{"formula": "CH3CH(CH3)OH* → CH3CH(CH2)OH* + H* on Ru(0001) at a precoverage of 1.3 COD per nm²", "case": "1.59 nm² cell, cod: 1,5-cyclooctadiene", "xc": "RPBE//rev-vdW-DF2", "remark": "the clean surface's cell may differ in width", "energy of the transition state less that on the clean surface, both relative to the gas [eV]": 0.48}
{"formula": "a-InGaO (In:Ga = 3:1)", "case": "54 In atoms, defect-free, quenched sample 7", "xc": "HSE06 on r2SCAN geometries", "remark": "such values missed their lab check, which had only other elements; a learned potential made the glass", "mean size of the quadrupole coupling C_Q of ¹¹⁵In (over all) [MHz]": 227, "mean size of the quadrupole coupling C_Q of ¹¹⁵In (over the 3 bonded to 4 O) [MHz]": 290, "mean size of the quadrupole coupling C_Q of ¹¹⁵In (over the 16 bonded to 5 O) [MHz]": 226, "mean size of the quadrupole coupling C_Q of ¹¹⁵In (over the 32 bonded to 6 O) [MHz]": 225, "mean size of the quadrupole coupling C_Q of ¹¹⁵In (over the 3 bonded to 7 O) [MHz]": 189}
{"formula": "tetragonal (P42/nmc) Hf0.5Zr0.5O2 with Sr on 6.25% of the cation sites and W on 6.25% of the cation sites", "case": "stress-free, one quasi-random Hf14Zr14Sr2W2O64 cell", "xc": "r2SCAN+rVV10", "remark": "not checked against measurements; the tetragonal cell is distorted, and is tetragonal only on average", "Hill bulk modulus [GPa]": 170, "Hill shear modulus [GPa]": 51}
{"formula": "the aqueous cleavage of the Si-Ge bond of SiH(OH)2-GeH3 (a cluster model of SiGe) by water (helped by H3PO4)", "case": "3 further explicit waters, etchant at 1 mol/L, associative path", "xc": "ωB97M-V/SMD//B3LYP-D4", "remark": "this method missed its lab check", "Gibbs energy of the reactant complex relative to the separated reactants (25 °C) [kJ/mol]": 21.6, "Gibbs energy of the first intermediate relative to the separated reactants (adduct, 25 °C) [kJ/mol]": 83.2, "Gibbs energy of the second transition state relative to the separated reactants (Si-Ge breaks, 25 °C) [kJ/mol]": 87.2, "Gibbs energy of the second intermediate relative to the separated reactants (with the bond broken and a new group on the center, 25 °C) [kJ/mol]": 63.2, "Gibbs energy of the product complex relative to the separated reactants (25 °C) [kJ/mol]": -78.7}
{"formula": "aqueous cleavage of the Si-O bond of Si(OH)3-OC2H5 (a cluster model of deposited SiO2) by water (helped by H3PO4)", "case": "3 further explicit waters, etchant at 1 mol/L, an alternative to the lowest path found, associative path", "xc": "PBE0-D3(BJ)/SMD//B3LYP-D4", "remark": "this method missed its lab check", "Gibbs energy barrier at 25 °C (largest rise from the reactants or any minimum reached first) [kJ/mol]": 69.4}
{"formula": "Si3H8* dissociation into SiH3SiH2SiH2* and H* on Si-terminated NbSi2(10-12) with 6.5 preadsorbed Br atoms per nm²", "case": "1.53 nm² cell", "xc": "RPBE//rev-vdW-DF2", "remark": "the surface itself rearranges; the layer rearranges into a higher form than its reference, and a lower one may exist; the barrier may be far too high, as the top wasn't joined to the reactant; getting through the layer probably has a higher barrier; no saddle, as the path falls straight to the products", "energy of the proposed path's top relative to the gas-phase reactant [eV]": 1.35}
{"formula": "Ta(CH3)3Cl2 adsorbed on Si-terminated TaSi2(10-12) precovered with 6.5 I per nm²", "case": "1.53 nm² cell", "xc": "r2SCAN+rVV10//rev-vdW-DF2", "remark": "the same calculation in rev-vdW-DF2 missed its lab check on clean surfaces; the surface itself rearranges; an adsorbed state may be short-lived; the search may have missed a lower arrangement of the layer", "adsorption energy (negative if bound) [eV]": -0.52}
{"formula": "α-quartz SiO2", "case": "C_Si–F_O complex, net spin 0 μB at charge +1 and 1 μB at charge 0, in a metastable form at charge +1", "xc": "HISS", "remark": "it has rearranged away from the named sites; such barriers missed their lab check, and real ones can be far lower", "classical capture barrier from the configuration-coordinate curves (hole capture at charge 0) [eV]": 1.05, "Marcus capture barrier (hole capture at charge 0) [eV]": 1.10}
{"formula": "amorphous In-Ga-Zn-O (In:Ga:Zn = 1:3:6)", "case": "In atom (bonded to 5 O at 2.05 to 2.17 Å), defect-free, quenched sample 8", "xc": "HSE06 on r2SCAN geometries", "remark": "such values missed their lab check, which had only other elements; a learned potential made the glass", "quadrupole coupling C_Q of ¹¹⁵In [MHz]": -157}
{"formula": "aminated monoclinic HfO2(001), with 3.8 bridging NH2 and 3.8 bridging OH per nm²", "case": "recoil ejection of Hf(NH2) from the surface, kick along the outward normal to the group Hf(NH2) as a whole with ligands that it shared with its neighbours, which has 5 Hf-O and 1 N-Hf bonds to the surface and whose Hf lies 2.15 Å below the highest atom, 1.06 nm² cell at 0 K, one trajectory after a recoil of 14.65 eV, the departing fragment being the kicked atoms with any ligands that hung on them, less any that have broken away", "xc": "r2SCAN molecular dynamics", "remark": "may be off, as the trajectory didn't conserve energy well", "force pulling the departing fragment back (at 14.8 fs) [eV/Å]": 5.93, "force pulling the departing fragment back (at 29.8 fs) [eV/Å]": 4.93, "force pulling the departing fragment back (at 46.3 fs) [eV/Å]": 4.65, "force pulling the departing fragment back (at 65.8 fs) [eV/Å]": 4.79, "force pulling the departing fragment back (at 92.8 fs) [eV/Å]": 3.79, "force pulling the departing fragment back (at 128.8 fs) [eV/Å]": 2.71}
{"formula": "amorphous In-Ga-Zn oxide (In:Ga:Zn = 10:1:1)", "case": "In atom (bonded to 4 O; to 5 O without the defect; 2.24 Å from the defect) at an O vacancy (charge 0; the missing O was bonded to 4 In; nearest metals In at 1.4 Å, In at 2.1 Å, In at 2.2 Å, In at 2.5 Å and In at 3.8 Å)", "xc": "LAK on r2SCAN geometries", "remark": "such values missed their lab check, which had only other elements; a learned potential made the glass; it may ionize in a larger cell", "quadrupole coupling C_Q of ¹¹⁵In [MHz]": -99}
{"formula": "the reaction CH3CH2I* → CH2CH2I* + H* on Rh(111) precovered with 1.9 (MeCp) per nm²", "case": "1.57 nm² cell", "xc": "rev-vdW-DF2", "remark": "this method missed its lab check on clean surfaces' barriers; any barrier to entering the layer is left out; only an estimate, as no saddle converged; a reactant or product has no intact minimum; further bonds break past the saddle", "energy of the transition state relative to the gas-phase reactant [eV]": -0.20}
{"formula": "the reaction RuHCl(CO)3* + H* → RuCl(CO)3* + H2* on Al/Ru-terminated RuAl(110)", "xc": "r2SCAN+rVV10//rev-vdW-DF2", "remark": "the same calculation in rev-vdW-DF2 missed its lab check; only an estimate, as no saddle converged; the slab's lower magnetic state isn't used", "activation barrier from the separately adsorbed reactants [eV]": 1.61}
{"formula": "hydroxylated m-ZrO2(-111) slab with 4.5 bridge-bonded OH per nm² of surface", "case": "N atom (bonded to 3 C, and to Zr of the surface) of intact adsorbed NMe3, coverage 0.75 per nm²", "xc": "r2SCAN ΔSCF on r2SCAN+rVV10 geometries", "remark": "its lab check passed, but had no case like this", "core-level N 1s binding energy (from the vacuum level of the adsorbate-free surface, calibrated to one measured line) [eV]": 404.49}
{"formula": "the gas-phase ligand exchange MoCl4 + Al(C2H5)3 → Mo(C2H5)Cl3 + Al(C2H5)2Cl", "xc": "r2SCAN-D4//ωB97X-D3(BJ) (ωB97X-V for some structures)", "remark": "not checked against measurements; a far lower saddle may exist", "transition-state enthalpy at 298 K (relative to the separated reactants, triplet path, step 2 of 2) [kJ/mol]": -103.3}
{"formula": "gaseous Ti(OiPr)", "case": "name: isopropoxotitanium", "xc": "binary-encounter-Bethe (BEB) theory on G0W0 levels//ωB97X-D3(BJ)", "remark": "not checked against measurements; a ground state's spin is unsure", "total electron-impact ionization cross section at 8 eV [Å²]": 0.596, "total electron-impact ionization cross section at 10 eV [Å²]": 1.40, "total electron-impact ionization cross section at 12 eV [Å²]": 2.42, "total electron-impact ionization cross section at 15 eV [Å²]": 4.22, "total electron-impact ionization cross section at 20 eV [Å²]": 7.57, "total electron-impact ionization cross section at 30 eV [Å²]": 12.0}
{"formula": "pristine TiN (100) facet", "case": "O atom (bonded to S, and to Ti of the surface; one of 2 alike) of intact adsorbed SO2, coverage 0.86 per nm²", "xc": "r2SCAN ΔSCF on r2SCAN+rVV10 geometries", "remark": "its lab check passed, but had no case like this", "core-level O 1s binding energy (from the Fermi level, calibrated to one measured line) [eV]": 530.93}
{"formula": "pristine (100)-oriented Si0.5Ge0.5 surface with p(2×2)-ordered asymmetric dimers", "case": "one impact of a neutral 35 eV Ar atom, incident along the normal, aimed at a point 0.1 Å from the middle of the widest gap between the top atoms, on a line that passes 0.51 Å from Ge 2.9 Å below the top and 1.52 Å from Ge 4.3 Å below the top, slab at 0 K, at the moment of the greatest force on the projectile", "xc": "PBEsol on r2SCAN geometries", "remark": "not checked against measurements; one trajectory, not a mean", "potential energy (relative to the slab at rest and the projectile far away) [eV]": 19.81}
{"formula": "pristine Pt(111)", "case": "ordered monolayer of the carboxylic acid C12H22O2 (R-COOH → RCOO* + ½ H2, R = undec-10-enyl), 5 molecules per nm², 1 per cell", "xc": "rev-vdW-DF2", "number of gauche bonds in the tails [per cell]": 0, "mean number of bonds to the surface [per molecule]": 2, "mean bond length from the molecule's O to the surface's Pt [Å]": 2.12}
{"formula": "diamond-cubic Ge", "sg": "Fd-3m", "case": "As on Ge's site next to Bi on Ge's site, net spin 0 μB at charge +2 and 1 μB at charge +1", "xc": "DD-r2SCAN", "remark": "one charge is never the lowest (negative U); the pair isn't bound at some charges; such values missed their lab check", "vertical photoionization energy (electron release from charge +1) [eV]": 0.50, "vertical emission energy if radiative (hole capture at charge +1) [eV]": 0.20}
{"formula": "cubic Cu", "sg": "Fm-3m", "case": "(111) cleavage through a layer of substitutional In on Cu sites, 18.09 In per nm² or 1 per primitive cell of the plane, neutral cell, cut between atomic planes 2.06 Å apart", "xc": "r²SCAN", "remark": "not checked against measurements", "change in the rigid work of separation per In atom (from the pure crystal's) [eV]": -0.68, "peak traction (in rigid separation) [GPa]": 7.33, "relative change in the peak traction (from the pure crystal's) [%]": -67.0}
{"formula": "intermediate in the gas-phase oxidative addition of SiH4 to RuH2(PF3)3 to give RuH3(SiH3)(PF3)3", "case": "singlet, with both the old and the new bonds", "xc": "PBE0-D3(BJ)//ωB97X-D3(BJ)", "remark": "not checked against measurements", "enthalpy at 298 K relative to the separated reactants [kJ/mol]": -128.8}
{"formula": "cubic ZnSe", "sg": "F-43m", "case": "substitutional Na on the Zn site at a perfect screw dislocation, Burgers vector 1/2⟨110⟩, line along ⟨110⟩, lowest core structure found, one defect per 16.0 Å of line", "xc": "r²SCAN", "remark": "this method missed its lab check in Si; the core shifts or is rebuilt, so it depends on the defects' spacing", "binding energy to the dislocation (positive if they attract, Fermi level 0.12 eV above the valence band) [eV]": 1.35, "binding energy to the dislocation (positive if they attract, Fermi level 1.77 eV above the valence band) [eV]": 0.90}
{"formula": "α-Al2O3", "sg": "R-3c", "case": "C_O–V_O complex, net spin 0 μB at charge +2 and 1 μB at charge +1, in a metastable form at charge +1", "xc": "HSE", "remark": "it has rearranged away from the named sites; a lower electronic state was found; the carrier changes its orbital on the way; such barriers missed their lab check, and real ones can be far lower", "Marcus capture barrier (electron capture at charge +2) [eV]": 0.49, "Marcus capture barrier (hole capture at charge +1) [eV]": 0.04}
{"formula": "the reaction AlI3* → AlI2* + I* on Al/Sc-terminated Al3Sc(111) precovered with 2.5 acac per nm²", "case": "2.03 nm² cell, acac: acetylacetonate", "xc": "RPBE//rev-vdW-DF2", "remark": "the layer rearranges into a higher form than its reference, and a lower one may exist; an adsorbed state may be short-lived; the reactant is unbound in this method, so this means little", "activation barrier from the adsorbed reactant [eV]": 0.04}
{"formula": "diamond (space group Fd-3m) doped with 3.12 at.% substitutional aluminum on carbon sites (5.5×10²¹ atoms/cm³)", "case": "periodic array of neutral dopants, at the undoped r2SCAN lattice", "xc": "r²SCAN", "mean linear lattice strain if the cell were freed [%]": 1.883, "linear lattice strain per dopant density [Å³]": 3.40}
{"formula": "interstitial H in amorphous In-W oxide (In:W = 5:1)", "case": "mean over sites", "xc": "HSE", "remark": "a learned potential made the glass; not checked against measurements; the RPA puts such levels lower in energy; single trapped electrons weren't searched, and may be lower in hybrids", "transition level below conduction band (+1/-1) [eV]": -0.36, "transition level below conduction band (+1/-1, after any downhill hop at each charge) [eV]": -0.34, "transition level below conduction band (+1/-1, counting only the hydride at -1) [eV]": -0.76}
{"formula": "the fifth intermediate in the aqueous cleavage of the Si-N bond of SiF3-NHSi(OH)3 (a cluster model of silicon nitride) by water (helped by H3PO4)", "case": "3 further explicit waters, etchant at 1 mol/L, associative path; at this point: adduct", "xc": "B3LYP-D4/C-PCM", "Si-N distance (bond to the leaving group) [Å]": 1.960}
{"formula": "rutile TiO2", "sg": "P42/mnm", "case": "Mo on Ti's site, charge +2, atom: O with 1 Mo at 1.84 Å and 2 Ti at 2.10 to 2.12 Å, 1.8 Å from the defect", "xc": "HSE06 ΔSCF on r2SCAN geometries", "remark": "such values missed their lab check", "core-level O 1s binding-energy shift (relative to the perfect crystal) [eV]": 0.66}
{"formula": "reaction ZrCp2Cl2* + Al(CH3)2* → ZrCp2Cl* + Al(CH3)2Cl* on Al-terminated D023-ZrAl3(110)", "xc": "rev-vdW-DF2", "remark": "this method puts whole depositions too far uphill", "reaction energy (each species adsorbed separately) [eV]": -0.56}
{"formula": "Li and P co-doped wurtzite AlN (12.5% and 12.5% of cation sites, respectively)", "case": "stress-free, one quasi-random Al36Li6P6N48 cell, uniform polarization reversal through the layered hexagonal structure", "xc": "r2SCAN+rVV10", "remark": "not checked against measurements", "switching barrier [meV per formula unit]": 150.1, "energy of the reversed state relative to the start, with the dopants left in place [meV per formula unit]": -53.1, "spontaneous polarization (half the charge switched along c) [μC/cm²]": 130.8}
{"formula": "lone Au adatom on an octahedrally coordinated (1T) ZrS2 monolayer", "xc": "r2SCAN+rVV10", "remark": "may depend on the cell and k-mesh", "distance to the nearest S atom (at its lowest site) [Å]": 2.39, "height above the clean surface's outermost atom (at its lowest site) [Å]": 0.70, "Bader charge (at its lowest site) [e]": 0.10, "magnitude of its Hirshfeld spin moment (at its lowest site) [μB]": 0.00}